Relaxed structures from a DFT study of interstitial Zn at the Al core of the 30° Shockley partial in AlAs (F-43m)

They can include metastable forms and reference structures, such as a clean host or a free molecule. Learned potentials proposed many of the starting structures, and made any amorphous part.

The defect in the dipole's cell (Al288As288Zn, charge +2), relaxed in r2SCAN:
577
Lattice="21.4726 -19.6914 0.9582 20.3661 19.6914 -0.876 0 0 16.0645" pbc="T T T"
As 12.511 9.415 -0.376
Al 14.848 10.224 -0.258
Al 28.762 10.241 -0.315
As 17.214 6.142 -0.205
As 24.178 6.134 -0.171
Al 19.537 6.951 -0.172
Al 26.483 6.957 -0.224
As 19.511 9.409 -0.189
As 26.46 9.408 -0.234
Al 21.831 10.223 -0.183
As 14.876 12.693 -0.238
As 21.834 12.681 -0.152
Al 17.213 13.5 -0.161
Al 24.147 13.498 -0.181
As 21.937 2.855 -0.087
Al 17.282 3.687 -0.136
Al 24.239 3.681 -0.108
As 17.278 15.963 -0.075
As 24.17 15.956 -0.106
Al 19.615 16.801 -0.052
Al 15.237 0.416 0.039
Al 22.061 0.4 0.036
As 12.993 -0.461 0.125
Al 26.897 -2.88 0.239
Al 13.015 -2.924 0.279
As 29.333 -6.964 0.389
As 31.677 -3.637 0.401
Al 10.743 -6.307 0.461
Al 31.664 -6.129 0.483
As 10.778 -3.897 0.467
As 8.4 -7.013 0.59
Al 6.103 -2.902 0.707
Al 34.022 -2.873 0.772
As 6.15 -0.43 0.846
Al 3.913 0.443 0.951
As 34.126 -0.371 1.083
As 41.285 -0.426 1.056
Al 38.999 0.42 1.117
As 4.237 2.886 1.201
Al 6.598 3.684 1.269
Al 34.561 3.766 1.448
As 6.653 6.145 1.372
As 34.58 6.204 1.499
As 32.234 3.006 1.598
Al 8.999 6.929 1.554
Al 11.346 10.251 1.612
As 11.44 2.818 1.664
As 13.705 6.138 1.709
Al 29.937 7.024 1.666
As 29.935 9.461 1.676
As 9.597 -0.616 1.754
Al 13.762 3.678 1.785
Al 27.693 3.698 1.85
As 20.703 6.133 1.845
As 27.653 6.151 1.777
Al 16.036 6.953 1.79
Al 23.016 6.95 1.838
As 16.02 9.415 1.763
As 22.989 9.405 1.822
Al 18.349 10.225 1.817
Al 25.301 10.221 1.784
As 18.365 12.687 1.849
As 25.297 12.675 1.811
As 18.454 2.861 1.895
As 25.405 2.858 1.905
Al 20.768 3.677 1.91
Al 20.689 13.506 1.867
As 20.741 15.967 1.95
Al 23.062 16.802 1.929
As 30.049 -0.449 1.957
Al 25.537 0.405 2.033
As 16.304 -0.416 2.103
As 23.243 -0.427 2.05
Al 11.787 0.403 2.053
Al 18.606 0.409 2.059
As 18.77 -16.813 2.199
Al 21.09 -15.981 2.162
As 21.146 -13.524 2.241
As 21.076 -3.695 2.183
Al 16.437 -2.872 2.21
Al 23.39 -2.881 2.191
Al 16.533 -12.684 2.298
Al 23.471 -12.708 2.252
As 16.529 -10.234 2.326
As 23.49 -10.248 2.281
Al 18.846 -9.42 2.282
Al 25.817 -9.438 2.327
As 18.82 -6.965 2.266
As 25.807 -6.976 2.301
Al 14.181 -6.164 2.348
Al 21.137 -6.151 2.251
As 14.139 -3.707 2.306
As 28.087 -3.7 2.286
Al 30.407 -2.868 2.338
Al 28.133 -6.164 2.374
Al 9.564 -3.016 2.394
Al 32.156 0.669 2.415
As 30.494 -10.282 2.47
Al 11.892 -9.445 2.461
As 11.879 -7.001 2.493
As 32.838 -6.956 2.521
Al 7.239 -6.206 2.611
Al 35.177 -6.156 2.708
As 7.254 -3.756 2.664
Al 7.501 0.414 2.733
As 35.227 -3.674 2.782
Al 37.59 -2.886 2.886
As 2.843 -0.425 2.968
Al 0.557 0.421 3.023
As 37.769 -0.421 3.067
Al 35.494 0.449 3.183
As 7.819 2.823 3.263
As 35.656 2.897 3.431
Al 33.432 7.003 3.534
Al 10.188 3.589 3.605
As 10.181 6.073 3.591
As 12.512 9.414 3.643
Al 31.109 3.82 3.681
As 31.104 6.247 3.652
Al 12.51 6.935 3.695
Al 28.774 10.25 3.701
As 14.942 2.856 3.833
As 28.869 2.852 3.836
As 17.209 6.133 3.812
As 24.186 6.136 3.844
Al 19.534 6.948 3.847
Al 26.491 6.965 3.791
As 19.513 9.407 3.827
As 26.468 9.417 3.782
Al 14.843 10.236 3.755
Al 21.834 10.226 3.834
As 14.862 12.71 3.773
Al 24.163 13.508 3.836
As 21.942 2.856 3.928
Al 17.273 3.675 3.885
Al 24.243 3.681 3.908
As 21.846 12.687 3.864
Al 17.2 13.511 3.853
As 17.252 15.977 3.939
As 24.218 15.973 3.908
Al 22.086 0.402 4.049
Al 28.96 0.381 4.012
Al 19.588 16.803 3.963
As 19.792 -0.421 4.061
As 26.673 -0.432 4.068
Al 15.084 0.408 4.079
As 22.226 -16.811 4.164
Al 17.617 -15.977 4.215
Al 24.558 -15.983 4.175
As 17.606 -3.697 4.214
As 24.567 -3.704 4.221
Al 19.911 -2.876 4.184
As 12.747 -0.429 4.19
As 17.668 -13.52 4.292
As 24.627 -13.524 4.263
Al 19.989 -12.7 4.256
Al 26.961 -12.713 4.329
As 20 -10.242 4.287
As 26.993 -10.247 4.347
Al 15.376 -9.425 4.347
Al 22.322 -9.428 4.286
As 15.353 -6.975 4.339
As 22.303 -6.97 4.268
Al 17.662 -6.152 4.277
Al 24.626 -6.162 4.295
Al 12.957 -2.883 4.3
Al 26.883 -2.882 4.263
As 13.068 -10.253 4.435
As 29.34 -6.956 4.404
As 31.698 -3.601 4.399
Al 29.328 -9.436 4.454
Al 10.688 -6.147 4.486
Al 31.668 -6.1 4.495
As 10.645 -3.658 4.498
As 8.394 -6.992 4.606
Al 6.175 -2.901 4.718
Al 34.075 -2.869 4.808
As 6.436 -0.435 4.812
Al 4.097 0.412 4.937
Al 32.264 0.664 5.016
As 41.193 -0.422 5.07
Al 38.9 0.421 5.133
As 34.413 -0.445 5.201
As 4.268 2.868 5.208
Al 6.616 3.674 5.268
As 6.662 6.138 5.376
Al 34.568 3.781 5.478
As 34.593 6.217 5.525
Al 9.004 6.929 5.564
Al 11.343 10.258 5.626
As 11.396 2.788 5.704
As 32.278 3.012 5.654
As 13.693 6.12 5.729
Al 29.945 7.013 5.686
As 29.938 9.453 5.692
Al 13.739 3.653 5.811
Al 27.699 3.693 5.834
As 27.656 6.147 5.789
Al 16.026 6.946 5.803
As 16.014 9.411 5.772
As 22.99 9.402 5.838
Al 18.344 10.225 5.829
Al 25.302 10.216 5.8
As 25.293 12.668 5.833
As 18.462 2.86 5.909
As 25.407 2.857 5.919
Al 20.776 3.676 5.926
As 20.706 6.132 5.861
Al 23.02 6.947 5.852
As 18.363 12.688 5.855
Al 20.688 13.508 5.875
As 20.742 15.97 5.95
Al 23.064 16.809 5.927
As 30.257 -0.379 6.003
Al 18.623 0.408 6.045
As 16.327 -0.422 6.057
As 23.23 -0.428 6.081
Al 25.52 0.402 6.06
As 18.74 -16.813 6.21
Al 21.067 -15.982 6.176
As 21.074 -3.695 6.207
Al 16.438 -2.877 6.21
Al 23.386 -2.882 6.212
As 21.137 -13.524 6.257
Al 16.539 -12.676 6.318
Al 23.463 -12.701 6.268
As 16.533 -10.227 6.349
As 23.49 -10.241 6.297
Al 18.848 -9.417 6.302
Al 25.819 -9.43 6.345
As 18.82 -6.962 6.289
As 25.816 -6.966 6.316
Al 14.185 -6.17 6.348
Al 21.136 -6.151 6.271
As 14.141 -3.715 6.284
As 28.116 -3.677 6.295
Al 30.441 -2.822 6.339
Al 11.657 0.389 6.271
Al 11.893 -9.452 6.444
As 11.882 -7.009 6.439
Al 28.144 -6.147 6.388
As 30.495 -10.282 6.484
As 32.834 -6.949 6.534
Al 7.234 -6.22 6.64
Al 9.536 -3.013 6.631
Al 35.176 -6.164 6.742
As 7.231 -3.774 6.719
As 35.225 -3.696 6.834
Al 37.581 -2.882 6.919
As 2.861 -0.415 6.907
Al 0.564 0.421 6.982
Al 7.368 0.439 6.954
As 37.766 -0.421 7.147
As 9.54 -0.608 7.253
Al 35.484 0.451 7.256
As 7.781 2.858 7.3
As 35.665 2.901 7.46
Al 10.166 3.607 7.635
As 10.172 6.086 7.609
Al 33.429 7.019 7.552
Al 31.105 3.777 7.677
As 31.115 6.217 7.671
Al 12.505 6.94 7.711
As 12.51 9.417 7.656
Al 28.769 10.229 7.718
As 14.964 2.858 7.845
As 28.851 2.886 7.848
As 17.213 6.143 7.825
Al 26.492 6.95 7.807
As 19.51 9.41 7.84
As 26.464 9.403 7.798
Al 14.847 10.226 7.772
Al 21.83 10.225 7.847
As 14.875 12.693 7.791
As 21.946 2.854 7.948
Al 17.282 3.688 7.895
Al 24.251 3.677 7.925
As 24.185 6.131 7.862
Al 19.537 6.953 7.859
As 21.832 12.683 7.878
Al 17.21 13.505 7.867
Al 24.146 13.499 7.85
As 17.275 15.968 7.949
As 24.169 15.957 7.923
Al 29.011 0.443 7.96
Al 19.611 16.804 7.977
As 19.765 -0.416 8.088
As 26.727 -0.42 8.058
Al 15.237 0.416 8.072
Al 22.073 0.4 8.077
As 22.226 -16.812 8.166
Al 17.615 -15.976 8.241
Al 24.561 -15.986 8.176
As 17.591 -3.689 8.233
As 24.581 -3.695 8.235
Al 19.9 -2.871 8.202
As 12.993 -0.462 8.158
As 17.673 -13.519 8.311
As 24.628 -13.526 8.269
Al 19.991 -12.698 8.275
Al 26.965 -12.723 8.338
As 20.005 -10.241 8.304
Al 22.326 -9.425 8.303
As 22.31 -6.966 8.284
Al 24.633 -6.155 8.309
Al 17.652 -6.146 8.295
Al 13.015 -2.925 8.311
Al 26.9 -2.874 8.267
As 26.994 -10.254 8.361
Al 15.367 -9.417 8.366
As 15.339 -6.964 8.359
As 29.338 -6.959 8.419
As 31.687 -3.605 8.416
As 13.05 -10.225 8.455
Al 29.327 -9.439 8.469
Al 10.743 -6.309 8.494
Al 31.665 -6.099 8.511
As 10.778 -3.899 8.5
As 8.403 -7.021 8.623
Al 6.101 -2.901 8.737
Al 34.045 -2.843 8.837
As 6.147 -0.429 8.875
Al 3.909 0.444 8.978
As 41.279 -0.423 9.08
Al 38.987 0.416 9.136
As 34.233 -0.388 9.213
As 4.235 2.886 9.231
Al 6.597 3.685 9.3
As 6.653 6.145 9.404
Al 34.562 3.767 9.499
As 34.591 6.208 9.537
Al 8.999 6.93 9.586
Al 11.344 10.257 9.643
As 11.439 2.817 9.695
As 32.247 3.035 9.683
As 13.705 6.137 9.74
Al 29.955 7.006 9.697
As 29.942 9.448 9.712
As 9.595 -0.616 9.784
Al 13.762 3.678 9.816
As 27.663 6.149 9.811
Al 16.036 6.952 9.82
As 16.02 9.414 9.792
Al 18.348 10.226 9.847
Al 25.302 10.221 9.812
As 25.297 12.675 9.841
As 18.454 2.862 9.926
As 25.422 2.858 9.942
Al 20.769 3.679 9.94
Al 27.711 3.697 9.868
As 20.703 6.134 9.875
Al 23.017 6.951 9.866
As 22.989 9.406 9.852
As 18.364 12.687 9.877
Al 20.688 13.507 9.897
As 30.09 -0.435 10.01
As 20.74 15.968 9.978
Al 23.061 16.802 9.959
As 16.304 -0.415 10.135
As 23.273 -0.421 10.091
Al 11.785 0.403 10.085
Al 18.606 0.41 10.09
Al 25.578 0.405 10.067
As 18.761 -16.815 10.225
Al 21.081 -15.983 10.19
As 21.083 -3.69 10.217
Al 16.437 -2.871 10.243
Al 23.398 -2.877 10.224
Al 32.233 0.666 10.201
As 21.144 -13.525 10.272
Al 16.536 -12.679 10.332
Al 23.47 -12.707 10.283
As 23.491 -10.246 10.313
Al 18.849 -9.416 10.315
As 18.824 -6.961 10.3
As 25.81 -6.973 10.332
Al 21.141 -6.147 10.284
As 14.139 -3.706 10.339
As 28.097 -3.696 10.314
As 16.534 -10.229 10.36
Al 25.818 -9.436 10.358
Al 14.181 -6.164 10.38
Al 28.137 -6.159 10.403
Al 9.563 -3.016 10.425
Al 30.417 -2.856 10.358
As 30.494 -10.281 10.502
Al 11.894 -9.447 10.495
As 11.88 -7.002 10.527
As 32.838 -6.949 10.549
Al 7.238 -6.207 10.639
Al 35.184 -6.172 10.748
As 7.253 -3.757 10.695
As 35.245 -3.704 10.823
Al 7.498 0.414 10.763
Al 37.602 -2.894 10.923
As 2.845 -0.425 10.996
Al 0.559 0.421 11.048
As 37.831 -0.436 11.123
Al 35.547 0.384 11.197
As 7.817 2.823 11.294
As 35.674 2.859 11.464
Al 10.187 3.588 11.637
As 10.18 6.072 11.623
Al 33.441 7.005 11.566
Al 31.134 3.823 11.722
As 31.115 6.249 11.709
Al 12.509 6.934 11.726
As 12.511 9.412 11.672
Al 28.773 10.251 11.727
As 17.208 6.134 11.844
Al 26.489 6.967 11.817
As 26.467 9.419 11.812
Al 14.846 10.225 11.79
As 14.869 12.694 11.809
As 14.941 2.856 11.864
As 28.885 2.888 11.886
Al 17.272 3.675 11.915
Al 24.242 3.685 11.933
As 24.185 6.139 11.873
Al 19.533 6.949 11.877
As 19.512 9.408 11.857
Al 21.833 10.227 11.864
As 21.845 12.688 11.894
Al 17.205 13.5 11.887
Al 24.162 13.509 11.866
As 24.217 15.973 11.938
Al 29.016 0.441 12.036
As 21.942 2.858 11.957
As 17.263 15.963 11.973
Al 19.597 16.799 11.998
As 19.794 -0.42 12.09
As 26.734 -0.419 12.124
Al 15.082 0.409 12.109
Al 22.089 0.404 12.075
As 22.225 -16.81 12.191
Al 17.618 -15.984 12.249
Al 24.557 -15.982 12.205
As 17.608 -3.696 12.246
Al 19.913 -2.874 12.215
As 12.745 -0.429 12.221
As 17.673 -13.524 12.324
As 24.628 -13.523 12.294
Al 19.992 -12.7 12.288
As 20.003 -10.241 12.32
Al 22.325 -9.425 12.318
As 22.309 -6.965 12.3
Al 17.663 -6.15 12.309
Al 24.633 -6.155 12.327
As 24.582 -3.693 12.255
Al 12.956 -2.882 12.331
Al 26.903 -2.876 12.291
Al 26.962 -12.711 12.361
As 26.995 -10.244 12.379
Al 15.379 -9.423 12.38
As 15.355 -6.973 12.372
As 29.343 -6.951 12.435
As 31.704 -3.592 12.432
As 13.071 -10.25 12.471
Al 29.33 -9.433 12.486
Al 10.687 -6.145 12.517
Al 31.672 -6.097 12.525
As 10.643 -3.657 12.53
As 8.393 -6.991 12.636
Al 6.174 -2.9 12.749
Al 34.089 -2.883 12.833
As 6.436 -0.435 12.844
Al 32.336 0.67 12.803
Al 4.097 0.412 12.968
As 41.226 -0.428 13.11
Al 38.944 0.418 13.165
As 4.267 2.869 13.239
As 34.454 -0.455 13.252
Al 6.615 3.674 13.3
As 6.662 6.138 13.408
Al 34.612 3.766 13.506
As 34.597 6.205 13.557
Al 9.003 6.928 13.595
As 11.395 2.788 13.736
As 32.308 2.985 13.744
Al 29.933 7.034 13.712
As 29.933 9.469 13.725
Al 11.345 10.253 13.656
Al 13.738 3.652 13.842
As 13.693 6.119 13.761
As 27.648 6.16 13.822
Al 16.027 6.942 13.837
As 16.016 9.407 13.809
Al 25.3 10.217 13.83
As 18.459 2.861 13.939
As 25.397 2.862 13.949
Al 27.68 3.709 13.868
As 20.704 6.133 13.891
Al 23.017 6.949 13.881
As 22.988 9.404 13.869
Al 18.346 10.22 13.863
As 18.366 12.683 13.892
As 25.292 12.67 13.864
Al 20.69 13.505 13.91
Al 20.772 3.678 13.954
As 20.747 15.967 13.986
Al 23.067 16.807 13.962
As 16.324 -0.422 14.087
As 23.227 -0.427 14.106
As 30.358 -0.359 14.13
Al 18.62 0.409 14.073
Al 25.513 0.409 14.08
As 18.755 -16.815 14.241
Al 21.078 -15.98 14.208
As 21.076 -3.694 14.238
Al 16.438 -2.876 14.241
Al 23.389 -2.88 14.241
As 21.143 -13.522 14.289
Al 16.544 -12.68 14.347
Al 23.467 -12.698 14.3
As 23.494 -10.237 14.329
Al 18.849 -9.417 14.333
As 18.821 -6.962 14.321
As 25.823 -6.958 14.349
Al 21.138 -6.15 14.303
As 14.14 -3.713 14.316
As 28.131 -3.661 14.331
Al 11.656 0.389 14.304
As 16.534 -10.23 14.381
Al 25.823 -9.425 14.376
Al 14.185 -6.168 14.379
Al 28.153 -6.14 14.419
Al 30.471 -2.848 14.4
As 30.495 -10.283 14.515
Al 11.893 -9.447 14.474
As 11.882 -7.005 14.471
As 32.836 -6.954 14.564
Al 7.233 -6.217 14.669
Al 9.536 -3.012 14.663
Al 35.181 -6.179 14.772
As 7.23 -3.772 14.75
As 35.235 -3.708 14.859
As 2.872 -0.417 14.944
Al 37.596 -2.902 14.952
Al 0.578 0.421 15.023
Al 7.368 0.438 14.987
As 37.821 -0.443 15.183
As 9.54 -0.607 15.286
Al 35.568 0.441 15.255
As 7.78 2.858 15.332
As 35.696 2.889 15.496
Zn 32.285 0.751 15.616
As 10.172 6.085 15.642
Al 33.433 7.023 15.576
Al 10.165 3.606 15.668
Al 31.064 3.83 15.709
As 31.106 6.252 15.7
Al 12.506 6.937 15.743
As 14.964 2.858 15.877
As 28.828 2.895 15.879
Al 28.946 0.45 16.023
As 19.756 -0.417 16.115
As 26.687 -0.427 16.086
As 22.232 -16.812 16.201
Al 24.566 -15.986 16.21
Al 19.898 -2.872 16.232
Al 17.644 -15.974 16.273
As 17.677 -13.519 16.343
As 24.629 -13.526 16.301
Al 19.996 -12.698 16.307
As 20.006 -10.241 16.336
Al 22.327 -9.426 16.335
As 22.31 -6.967 16.316
Al 24.632 -6.157 16.342
Al 17.652 -6.147 16.327
As 17.589 -3.69 16.264
As 24.578 -3.697 16.266
Al 26.966 -12.724 16.37
As 26.993 -10.255 16.393
Al 15.367 -9.417 16.396
As 15.338 -6.964 16.391
As 13.049 -10.222 16.484
Al 29.326 -9.444 16.501
